DFT results

Ca1 O6 Rh1 Ru1 (space group P$\bar{3}$1c) | r²SCAN shifted to the HSE06 gap | calculated blueshift of the absorption onset from the bandgap: 0.11 eV | direct absorption onset at α = 10 μm⁻¹: 1.37 eV | direct-transition absorption coefficient α(589 nm): 47 per μm | ideal solar cell efficiency η (thickness L = 0.5 μm, direct absorption): 29.2 %
Cl8 Li2 Pa1 Pb1 (space group P$\bar{1}$) | r²SCAN+rVV10 | calculated direct gap E$_g$^dir: 1.25 eV | calculated band gap with SOC: 1.07 eV
Ag1 O3 Te1 (space group P2$_1$/c) | r2SCAN | mean Bader atomic volume of silver: 17.6 Å^3 | mean Bader atomic volume of tellurium: 12.4 Å^3 | mean Bader atomic volume of oxygen: 12.9 Å^3
O4 Ti1 V1 (space group Pmn2$_1$) | r²SCAN+U | magnetization: 0.17 T